crystal & measured & functional & computed energy band gap [eV] \\
\hline
stannite CZGeSe & Cu2ZnGeSe4 (tetragonal): band gap 1.63 eV & hybrid DFT (HSE06) & 0.88 \\